| crystal | symmetry | system | functional | atomic volume [Å^3/atom] |
|---|---|---|---|---|
| TaRuRhCo | Pmmm, no. 47 | under an applied pressure of 7.5 GPa | vdW-DF-cx | 13.3 |